Simulation summary

Al<sub>3</sub>Hf<sub>5</sub> [P6<sub>3</sub>/mcm, hexagonal] | r2SCAN meta-GGA | plasma frequency 2.42 eV | rms Fermi velocity 2.33 ×10⁵ m/s | resistivity times mean free path 21.2 ×10⁻¹⁶ Ω m² | lowest plasma frequency 2.31 eV | highest plasma frequency 2.63 eV | resistivity times mean free path along best axis 17.2 ×10⁻¹⁶ Ω m²
Nb4VGe3 [I4/mcm] | r2SCAN meta-GGA | plasma frequency 2.25 eV | rms Fermi velocity 3.28 ×10⁵ m/s | resistivity times mean free path 35.1 ×10⁻¹⁶ Ω m² | lowest plasma frequency 2.19 eV | highest plasma frequency 2.35 eV | resistivity times mean free path along best axis 33.1 ×10⁻¹⁶ Ω m²
Ca<sub>2</sub>InN [R-3m, rhombohedral] | r2SCAN meta-GGA | plasma frequency 3.56 eV | rms Fermi velocity 6.40 ×10⁵ m/s | resistivity times mean free path 28.0 ×10⁻¹⁶ Ω m² | lowest plasma frequency 0.81 eV | highest plasma frequency 4.32 eV | resistivity times mean free path along best axis 19.3 ×10⁻¹⁶ Ω m²
Ge<sub>2</sub>HgLa<sub>2</sub> [P4/mbm, tetragonal] | r2SCAN meta-GGA | plasma frequency 2.72 eV | rms Fermi velocity 3.82 ×10⁵ m/s | resistivity times mean free path 27.0 ×10⁻¹⁶ Ω m² | lowest plasma frequency 2.70 eV | highest plasma frequency 2.75 eV | resistivity times mean free path along best axis 24.9 ×10⁻¹⁶ Ω m²